Calculated properties

bare Cu(111) substrate, ordered monolayer of the thiol C12H26S (R-SH → RS* + ½ H2, R = dodecyl), molecules packed at 4.55 per nm², 1 to a cell / rev-vdW-DF2 (remark: this kind of calculation missed its lab check; without the metal adatoms that real thiolates bind; such tilts were far too large) / tilt angle of the tails relative to the surface normal: 38 °